Calculated properties

* ZrAgGe (zirconium silver germanide) (I4/mmm, tetragonal): WC DOS within ~0.2 eV of E_F 0.283 states/eV per atom
* intermetallic Pt2CuAl (P2/m, monoclinic), -2% uniaxial strain along [001]: DFT-PBEsol DOS within ~0.2 eV of E_F 0.491 states/eV per atom, ⟨v_F⟩ 4.915 10⁵ m/s, strain energy E_s 2.108 meV/atom, tension-positive uniaxial stress -1.920 GPa
* intermetallic Gd2Pd6In (P-3m1, trigonal), +0.75% uniaxial strain along [0001]: DFT-r2SCAN (remark: doubtful) DOS within ~0.2 eV of E_F 0.355 states/eV per atom
* intermetallic Sc5Co4In (P4/mmm, tetragonal): BLYP+SOC (remark: doubtful) DOS within ~0.2 eV of E_F 0.481 states/eV per atom
* intermetallic TaPd7 (I4/mmm, tetragonal): PBEsol+SOC DOS within ~0.2 eV of E_F 0.489 states/eV per atom
* SmMn2Ge2 (samarium manganese germanide) (I4/mmm, tetragonal): PBEsol+U DOS within ~0.2 eV of E_F 0.700 states/eV per atom, spin polarization near the Fermi level -13.40 %, largest atomic spin magnetic moment 4.975 μB
* Y6Al2O (yttrium aluminum oxide) (Fm-3m, cubic): DFT-PBEsol DOS within ~0.2 eV of E_F 0.772 states/eV per atom
* intermetallic W8Pt (I4/mmm, tetragonal): BLYP DOS within ~0.2 eV of E_F 0.825 states/eV per atom
* Ti3Si (titanium silicide) (Fm-3m, cubic): DFT-r2SCAN DOS within ~0.2 eV of E_F 0.513 states/eV per atom, ⟨v_F⟩ 2.776 10⁵ m/s, spin polarization near the Fermi level -25.11 %, Voigt–Reuss–Hill shear modulus 55.38 GPa, modulus of elasticity (Hill average) 146.1 GPa, elastic constant C11 175.9 GPa
* Pd3S (Cmcm), +1.5% uniaxial strain along [100]: v2-sregTM DOS within ~0.2 eV of E_F 0.397 states/eV per atom
* LaPtGaN (lanthanum platinum gallium nitride) (P4/nmm, tetragonal): DFT-r2SCAN DOS within ~0.2 eV of E_F 0.301 states/eV per atom
* Ti2Ru4Ni2B (titanium ruthenium nickel boride) (I4/mmm, tetragonal): DFT (LDA) DOS within ~0.2 eV of E_F 0.564 states/eV per atom
* dhcp cobalt: DFT-PBEsol DOS within ~0.2 eV of E_F 0.904 states/eV per atom, ⟨v_F⟩ 3.237 10⁵ m/s, spin polarization near the Fermi level -65.51 %, largest atomic spin magnetic moment 1.606 μB [experiment: Co (phase not stated): ordered moment 1.71 μB (for Co, net of 3d and 4s parts, neutron diffraction)]
* D022 niobium trialuminide: DFT (LDA) DOS within ~0.2 eV of E_F 0.168 states/eV per atom, ⟨v_F⟩ 2.942 10⁵ m/s
* LuAl2Ga6 (P6/mmm): DFT-r2SCAN (remark: doubtful: the k-mesh, or the interpolation on it, may be too coarse) DOS within ~0.2 eV of E_F 0.337 states/eV per atom
* intermetallic Fe7Co (Fm-3m, cubic): rVV10 DOS within ~0.2 eV of E_F 1.401 states/eV per atom, spin polarization near the Fermi level -52.78 %, largest atomic spin magnetic moment 2.569 μB